DFT results

[ωB97X-D3(BJ)] gaseous IrF2(NH2)⁻, doublet, anion of: amidodifluoroiridium: Hirshfeld charge on the Ir atom = 0.00 e, Hirshfeld charge on each F atom = -0.38 e, Hirshfeld charge on the amido ligand = -0.25 e, Hirshfeld spin population on the Ir atom = 0.88, Hirshfeld spin population on each F atom = 0.07, Hirshfeld spin population on the amido ligand = -0.01